## interstitial hydrogen in amorphous Ga2O3, site-averaged
HSE06 (relaxed in HSE06) results
remark: a learned potential made the glass; not checked against measurements; leaves out levels buried in the valence band, so may be too shallow; some of its traps are shallow in r2SCAN, and may ionise in a larger cell
filled Kohn-Sham defect level relative to the conduction band minimum (charge -1, as a hydroxyl beside two trapped electrons): -2.04 eV

## isolated slab with 2 metal-atom layers built from bulk ferroelectric Pca21 HfO2 in the (010) orientation, polar axis along c, 2 H2O adsorbed on each surface per 26 Å² cell
r2SCAN+rVV10 results
remark: not checked against measurements
cation layer 1–2 spacing (surface layer = 1, avg. of both sides): 2.304 angstrom

## aqueous cleavage of the Si-O bond of SiH(OH)2-OSiH3 (a cluster model of hydrogen silsesquioxane) by water (helped by H3PO4), 3 additional explicit water molecules, 1 M etchant, associative mechanism
PBE0-D3(BJ)/SMD//B3LYP-D4 results
remark: this method missed its lab check; the change with temperature is unreliable
log10 of the Eyring rate constant per bond (s⁻¹) at 80 °C and 1 M etchant: 0.0
log10 of the Eyring rate constant per bond (s⁻¹) at 160 °C and 1 M etchant: 0.3

## a-InGaZnO4 obtained at a quenching rate of 270 K ps⁻¹, O atom (bonded to 2 In and 2 Zn at 1.96 to 2.24 Å), pristine, quenched model 4
LAK on r2SCAN geometries results
remark: such values missed their lab check; a learned potential made the glass
C_Q(¹⁷O): 2.09 MHz

## vdW heterobilayer (top layer SnSe2, bottom layer ZrSe2, 0° twist, AbC BcA stacking), bottom-up stacking notation, uppercase anions, strained into a commensurate 1×1 cell
optB86b-vdW results
remark: not checked against measurements
valence band edge Ev relative to the vacuum above the top surface: -5.862 eV
conduction band edge with respect to the vacuum level above the slab: -5.500 eV

## CuAu-I ordered In0.5Ga0.5As (P-4m2), As antisite on the Ga site (AsGa), In and Ga in alternate (001) planes (the real alloy is mostly random), charge 0, atom: Ga with 4 As at 2.44 to 2.48 Å, 4.3 Å from the defect
r2SCAN results
ground-state q_Bader(Ga): 0.67 e
change in Ga Bader charge relative to the perfect crystal: -0.01 e

## reaction COH* → OH* + C* on Si-terminated hexagonal MoSi2(10-11)
RPBE//rev-vdW-DF2 results
activation energy from the adsorbed reactant: 0.90 eV

## loss of H⁻ from SiHClBr2 on gas-phase electron attachment to leave neutral SiClBr2
r2SCAN-D4//ωB97X-D3(BJ) results
remark: not checked against measurements
thermochemical onset at 0 K: 2.89 eV

## reactant complex of the gas-phase ligand exchange Al(CH3)2Cl + Al(CH3)2Cl → Al(CH3)Cl2 + Al(CH3)3, spin-zero state
ωB97M-V//ωB97X-D3(BJ) results
remark: not checked against measurements
enthalpy at 298 K with respect to the infinitely separated reactants: -128.5 kJ mol⁻¹

## one H2O molecule interacting with a free-standing graphene sheet with a ring hexavacancy whose 6 edge atoms are each bonded to one H atom
HSE06-D3(BJ) on r2SCAN+rVV10 geometries results
remark: r2SCAN+rVV10 missed its lab check on the few such cases measured
physisorption binding energy Eb (negative for a bound state): -0.300 eV

## carbon at the coincidence-lattice interface of rhodium (111) with the titanium-terminated (111) face of TiN, lowest-energy site, one solute atom per 1.00 nm², 16:13 surface unit cell match, twist angle 13.9°, TiN strain -0.4% and -0.4%
r2SCAN results
remark: an idealized interface, with no sites tried inside the TiN
d_min(C-Rh) at the C solute: 1.95 angstrom
d_min(C-Ti) at the C solute: 2.18 angstrom
Bader partial charge of the C impurity atom: -1.04 e
Voronoi volume of the C solute: 9.3 Å^3

## amorphous mixed oxide of indium, gallium and zinc in the atomic proportions 10:1:1, O atom (neighbours In at 2.11 Å (which has 6 O), In at 2.12 Å (6 O), In at 2.14 Å (5 O), In at 2.32 Å (6 O); 3.54 Å from the defect) at an O vacancy (charge +2; the missing O was bonded to 3 In; nearest metals In at 1.9 Å, In at 2.2 Å, In at 2.6 Å, In at 3.5 Å and In at 3.7 Å)
HSE06 on r2SCAN geometries results
remark: such values missed their lab check; a learned potential made the glass; the structure isn't a minimum in HSE06; includes a lasting rearrangement of the glass
C_Q(¹⁷O): 2.31 MHz
electric field gradient asymmetry parameter: 0.62

## calcium and titanium co-doped zinc blende AlN, 12.5 at.% Ca and 12.5 at.% Ti on the cation sublattice, no applied stress, one SQS realization with cell contents Al36Ca6Ti6N48
r2SCAN+rVV10 results
remark: not checked against measurements
energy above the wurtzite phase: 60.0 meV per formula unit

## single gas-phase pair of neutral Mg and Hg atoms, most stable electronic state found, E = 0 for the dissociated atoms
scalar-relativistic PBE0 results
remark: not checked against measurements
interaction potential at an internuclear distance of 2 Å: 3.002 eV
interaction potential at an internuclear distance of 2.2 Å: 1.470 eV
interaction potential at an internuclear distance of 2.4 Å: 0.682 eV
interaction potential at an internuclear distance of 2.6 Å: 0.279 eV
interaction potential at an internuclear distance of 2.8 Å: 0.078 eV
interaction potential at an internuclear distance of 3 Å: -0.017 eV

## amorphous Al2O3 with 7.2 OH nm⁻² after the reaction O-H* + WF6 → O-WF5* + HF, H2 adsorbed, supercell area 1.11 nm², p_gas = 10 Pa
transition-state theory on rev-vdW-DF2//r2SCAN+rVV10 results
remark: not checked against measurements; one patch of a glass that a learned potential made; the precursor's own reaction is doubtful; the slab has a lower form
log10 of the equilibrium site occupancy (fraction of sites) by the intact molecule at 250 °C, neglecting reactions: -8.4

## [NbO(C4H4O6)(OH)2]⁻ anion in water, distorted octahedral, singlet, ligand bound by 1 alcohol OH and 2 carboxyl O, protonated at alcohol O and coordinated alcohol O; ligand, in any protonation state: L-tartrate
ωB97M-V/SMD//B3LYP-D4 with no outer waters results
Nb–O(carboxyl) Wiberg bond index: 0.43
Wiberg bond order from Nb to the ligand's alcohol OH: 0.16
Nb–oxo Wiberg bond index: 1.83
lowest Nb–OH WBI: 0.83
greatest Wiberg bond index from Nb to a hydroxido ligand: 0.85

## h-boron nitride, H interstitial (H(i))
r2SCAN+rVV10 results
Q_Bader(H), q = +1: 0.43 e
Q_Bader(H), q = -1: -0.67 e

## gaseous MnOCl, name: chlorooxomanganese
binary-encounter-Bethe (BEB) theory on Hartree-Fock orbitals with an ωB97M-V threshold results
remark: not checked against measurements; its ionization threshold is unsure; Hartree-Fock's electronic state may differ from DFT's; spin-contaminated
k_ion (Maxwellian electrons, kBT = 2 eV): 1.2e-16 m³/s
k_ion (Maxwellian electrons, kBT = 3 eV): 1.2e-15 m³/s
k_ion (Maxwellian electrons, kBT = 5 eV): 8.6e-15 m³/s
k_ion (Maxwellian electrons, kBT = 10 eV): 4.8e-14 m³/s

## atomic H adsorbed on amorphous SiO2 with 4.1 Si-CH3 per nm², coverage 0.69 per nm²
r2SCAN+rVV10 results
remark: one small patch, and a learned potential made the glass; at best metastable, as a reacted form is lower in r2SCAN+rVV10
shortest non-bonded adsorbate H to surface H distance: 2.40 angstrom

## P-doped silica glass (PSG, atomic P/Si = 1/8, Si32P4O74 supercell), reaction P-O + H2O → P-OH + H-O of one molecule with one P-O bond, at one 1.58 Å bond picked for a low transition state and for a low product, with the attacked P bonded to 4 O, and the leaving O to 1 P and 1 Si at an angle of 147° to the bond, in the product
r2SCAN+rVV10 results
remark: the glass is a bond-switching model; other bonds change too
Bader charge on the attacked P atom: 3.75 e
atoms-in-molecules (AIM) net charge of the leaving oxygen: -1.49 e
Bader charge on the O atom of the molecule: -1.45 e
q_Bader(transferred H): 0.68 e

## clean Ge0.875Sn0.125(001)-(2×1) surface, pseudomorphically strained to Ge (−1.9% strain), reaction GeH4(g) → GeH3* + H* (dissociative adsorption) at the two atoms of one dimer (bare Ge and bare Ge), cell cross-section 2.56 nm² parallel to the surface
r2SCAN+rVV10 results
remark: not checked against measurements; one random arrangement of the alloy
adsorption energy of the reactant before it reacts (negative values mean binding): -0.39 eV
reaction energy from separated reactants to product: -1.65 eV

## gas-phase dissociative ionization e⁻ + Si(iBu)F3 → Si(iBu)F2⁺ + F + 2 e⁻
B2GP-PLYP-D3(BJ)//ωB97X-D3(BJ) results
remark: not checked against measurements
thermochemical onset at 0 K: 14.05 eV

## gas-phase reaction Si(CH3)3(NHSi(CH3)3) + Si(O)(OSiH3)2 → Si(CH3)3(NHSi(OSiH3)2(OSi(CH3)3)), second reactant: a molecular model of a silanone, which is an Si=O; surface modeled: silica
ωB97X-D3(BJ) results
first reactant's reacting Si–N bond length: 1.73 angstrom
Mayer bond order of the reacting Si-N bond in the first reactant: 1.08
Hirshfeld charge q(Si) at the first reactant's reaction site: 0.42 e

## orthorhombic tritantalum pentanitride, Fe incorporated on the Ta sublattice (FeTa), 4c Wyckoff site, 6 N neighbors, mean distance 2.08 Å
HSE06 results
remark: this charge state isn't settled
minimum Fe–N interatomic distance in charge state +4: 1.91 angstrom
displacement of Fe from the lattice site in charge state +4: 0.48 angstrom
minimum Fe–N interatomic distance in charge state +3: 2.04 angstrom
displacement of Fe from the lattice site in charge state +3: 0.28 angstrom
minimum Fe–N interatomic distance in charge state -2: 2.01 angstrom
displacement of Fe from the lattice site in charge state -2: 0.08 angstrom